ZrPtS2Se2 [P2/m] / HSE06 hybrid DFT / calculated energy band gap 0.9 eV
ordered K0.5Na0.5SbO3 [R3] / GGA-PBEsol / calculated energy band gap 2.5 eV
InGaAlAs3 [Imm2] / PBE+rVV10L / calculated energy band gap 0.2 eV
TlGeI3 [Cmcm] / GGA-PBE / calculated energy band gap 1.7 eV
SbGaN2 [P3m1] / GGA-PBE / calculated energy band gap 0.2 eV
Sc3BN4 [R-3m] / r2SCAN meta-GGA / calculated energy band gap 0.4 eV
Hf2Zr5N7 [R-3m] / GGA-PBE / calculated energy band gap 0.0 eV
MgScGaO4 [R3m], +3% biaxial strain in the (0001) plane, other dimensions held / WC / calculated energy band gap 2.9 eV